Simulation summary

Task: estimate the r2SCAN meta-GGA result for NiCo3La4 (No. 25).
Answer: largest spin moment within a sphere 1.53 μB

Task: estimate the r2SCAN meta-GGA result for Al5GaV6 (No. 71).
Answer: resistivity times mean free path along worst axis 34.2 ×10⁻¹⁶ Ω m²

Q: What does r2SCAN meta-GGA give for Ir3Fe13 (No. 123)?
A: The log moment slope with log volume is 0.52 and the hydrostatic bulk modulus is 204 GPa.

Q: What does r2SCAN+rVV10 shifted to the HSE06 gap give for SrAgCrTe3 (P21/m)?
A: The refractive index at 589 nm (at 17° from c) is 3.12, the refractive index at 589 nm (along b) is 3.21 and the refractive index at 589 nm (at 32° from a) is 3.65.

Task: estimate the r2SCAN meta-GGA result for Pt2Ca2Ba (No. 139).
Answer: volume 27.9 Å³ per atom

Q: What does r2SCAN meta-GGA give for RhAgSr2O6 (No. 14)?
A: The magnetisation is 0.35 T and the spin polarisation at Fermi level is -96 %.

Task: estimate the r2SCAN+rVV10 result for C13H8AgF3N4O3S2 (No. 2).
Answer: shear modulus 9.0 GPa, Young's modulus 24.1 GPa, Poisson ratio 0.33, density 2.20 g/cm³, hydrostatic bulk modulus 15.5 GPa and universal anisotropy index 23

Q: What does r2SCAN meta-GGA give for Pd2RhHf (No. 123)?
A: The states at Fermi level with spin-orbit coupling is 0.74 per eV per atom.

Task: estimate the r2SCAN meta-GGA result for Ga2TaZr2 (No. 127).
Answer: volume 18.7 Å³ per atom

Q: What does r2SCAN meta-GGA give for EuOHAt (No. 62)?
A: The mean Bader basin volume (Eu) is 21.4 Å³, the mean Bader basin volume (O) is 16.4 Å³, the mean Bader basin volume (H) is 3.1 Å³ and the mean Bader basin volume (At) is 50.6 Å³.

Task: estimate the r2SCAN+U result for Cu5Na2Si4O14 (No. 2).
Answer: volume 11.8 Å³ per atom

Q: What does r2SCAN shifted to the HSE06 gap give for Sr2AgBiO6 (P21/c)?
A: The theoretical onset above band gap is 0.21 eV, the onset of direct absorption at 10 per μm is 2.91 eV, the direct absorption at 589 nm is 0.00 per μm and the efficiency of an ideal solar cell 0.5 μm thick by direct absorption is 9.5 %.

Task: estimate the r2SCAN meta-GGA result for Am6TeO12 (No. 148).
Answer: electrons per atom (filled shells, Te 5p) 1.3, band centre from the valence band top (filled shells, Te 5p) -7.56 eV, electrons per atom (filled shells, O 2p) 4.8 and band centre from the valence band top (filled shells, O 2p) -4.43 eV

Task: estimate the r2SCAN meta-GGA result for Al5Ni3Hf2 (No. 36).
Answer: resistivity times mean free path along worst axis 76.3 ×10⁻¹⁶ Ω m²

Task: estimate the r2SCAN+U result for SnMn2F6 (No. 12).
Answer: largest spin moment within a sphere 4.21 μB

Task: estimate the HSE06 hybrid DFT result for Au2AgPS4 (No. 23).
Answer: theoretical band gap 2.01 eV

Q: What does r2SCAN meta-GGA give for Zn5Cu2Sc (No. 71)?
A: The wavelength (dip in reflectance) is 410 nm and the reflectance (dip in reflectance) is 56 %.

Task: estimate the r2SCAN+rVV10 result for churchite-(Y) (YPO4·2H2O).
Answer: elastic constant (C11) 201 GPa, elastic constant (C12) 51.1 GPa, elastic constant (C13) 42.4 GPa, elastic constant (C22) 133 GPa, elastic constant (C23) 74.1 GPa and elastic constant (C33) 111 GPa

Q: What does r2SCAN+rVV10 give for C11H12Br2N2Pd (No. 2)?
A: The volume is 11.1 Å³ per atom.

Task: estimate the r2SCAN meta-GGA result for PdBa3NaO6 (No. 167).
Answer: log moment slope with log volume 0.11 and hydrostatic bulk modulus 90.3 GPa

Task: estimate the r2SCAN meta-GGA result for Ba2Pt7Zn12 (P-6).
Answer: states at Fermi level with spin-orbit coupling 0.33 per eV per atom

Q: What does r2SCAN+rVV10 give for InSn3Se4 (P4/mmm)?
A: The interband ε2 (3 eV) is 19 and the interband ε2 (5 eV) is 4.9.

Task: estimate the r2SCAN+U shifted to the HSE06 gap result for ScMnLiCl6 (No. 163).
Answer: onset of direct absorption at 1 per μm 4.89 eV, theoretical onset above band gap 0.06 eV, onset of direct absorption at 10 per μm 5.02 eV, direct absorption at 589 nm 0.00 per μm and efficiency of an ideal solar cell 0.5 μm thick by direct absorption 0.0 %

Q: What does r2SCAN meta-GGA give for SrIrAl (P4/nmm)?
A: The nearest neighbours (Ir–Al) is 2.52 Å and the nearest neighbours (Sr–Ir) is 3.23 Å.